DFT results

compound; symmetry; system; functional; remark; result
Sb_3 cluster on α-cristobalite SiO2(101) functionalized with F at 4.9 per nm²; -; lowest form found, unreacted with the surface; rev-vdW-DF2; the same calculation in r2SCAN+rVV10 missed its lab check; "binding energy per atom against isolated adatoms (positive if bound) 1.84 eV; energy to detach one atom as an isolated adatom 2.28 eV; binding energy per atom against free atoms (positive if bound) 2.00 eV"
O vacancy with added S near the amorphous SiO2/amorphous InGaZnO4 interface; -; 1.3 Å into the amorphous InGaZnO4 from interface 1; HSE06; "one site in one model; a lower structure may be missing; includes a wider rearrangement of the stack; not checked against measurements"; "binding energy (positive if bound) relative to a free S atom (charge +2 before and after) 2.16 eV; binding energy (positive if bound) relative to a free S atom (Fermi level at the VBM of amorphous InGaZnO4) 5.51 eV; binding energy (positive if bound) relative to a free S atom (Fermi level at mid-gap of amorphous InGaZnO4) 2.89 eV"
surface reaction TaH* + H* → Ta* + H2* on the Si-terminated TaSi2(10-12) surface; -; -; r2SCAN+rVV10//rev-vdW-DF2; "this method puts whole depositions too far uphill; the surface itself rearranges"; reaction energy (each species adsorbed separately) 1.07 eV
isolated neutral K–Xe atom pair; -; lowest electronic state found, relative to the separate atoms; scalar-relativistic PBE0; not checked against measurements; "interaction energy (3.25 Å apart) 0.202 eV; interaction energy (3.5 Å apart) 0.106 eV; interaction energy (3.75 Å apart) 0.058 eV"
aqueous-phase [PbCl2(OH)]−; -; trigonal pyramidal, singlet; ωB97M-V/SMD//B3LYP-D4 with no outer waters; -; "HOMO energy -9.031 eV; LUMO energy (may be a diffuse state) 0.820 eV; continuum solvation energy -256.5 kJ/mol; dipole moment (about the center of mass) 9.46 D"
HfZrO4; Pc; vacancy of O next to interstitial H, polar orthorhombic phase, Hf and Zr in alternate (001) planes, charge -3, at a 3-fold site of O, C1 symmetry, local vibrational mode: the 2nd highest of 3; r2SCAN; -; "isotope shift of the harmonic wavenumber (D in place of the defect's H) -322.0 cm-1; harmonic H/D wavenumber ratio (D in place of the defect's H) 1.396"
Si at the Mo(110)/TiN(111) coincidence interface with Ti-terminated TiN; -; one solute atom per 0.98 nm², matched at 14:13 surface cells, rotated by 0.8°, TiN strained by 0.2% and -2.7%; r2SCAN; "not checked against measurements; an idealized interface, with no sites tried inside the TiN"; segregation energy from a substitutional site in bulk Mo (negative if bound) (most stable site) -0.45 eV
Σ29 (520)[001] symmetric tilt grain boundary in diamond-cubic Ge; -; -; r2SCAN; "from thin grains and few k-points, so it can be tenths of an eV off; may depend on the cell's size"; "highest occupied level relative to the bulk valence band maximum -0.24 eV; lowest empty level relative to the bulk conduction band minimum 0.14 eV"